Computed values

At the r2SCAN shifted to the HSE06 gap level, CsOsO3N (Pnma) shows a refractive index extrapolated to infinite wavelength of 1.92, an electronic dielectric constant of 3.70, a n at 589 nm of 1.98, a zero-frequency electronic birefringence Δn(0) of 0.115, an optical birefringence at 589 nm of 0.136 and a reciprocal dispersive power of 21.

According to r2SCAN+rVV10 shifted to the HSE06 gap, RbAg2IrCl6 (R-3) has a refractive index extrapolated to infinite wavelength of 1.83, an electronic dielectric constant of 3.36, a n at 589 nm of 1.87, a zero-frequency electronic birefringence Δn(0) of 0.060, an optical birefringence at 589 nm of 0.070 and a reciprocal dispersive power of 29.

At the r2SCAN+rVV10 shifted to the HSE06 gap level, Pb2PtBr8 (C2/m) shows a refractive index extrapolated to infinite wavelength of 2.33, an electronic dielectric constant of 5.43, a n at 589 nm of 2.58, a zero-frequency electronic birefringence Δn(0) of 0.097, an optical birefringence at 589 nm of 0.215 and an optical absorption edge at 1 μm⁻¹ (direct transitions only) of 2.35 eV.

According to r2SCAN+rVV10 shifted to the HSE06 gap, Ca4AsI5 (C2/m) has a refractive index extrapolated to infinite wavelength of 2.12, an electronic dielectric constant of 4.48, a n at 589 nm of 2.23, a zero-frequency electronic birefringence Δn(0) of 0.016, an optical birefringence at 589 nm of 0.035 and a reciprocal dispersive power of 11.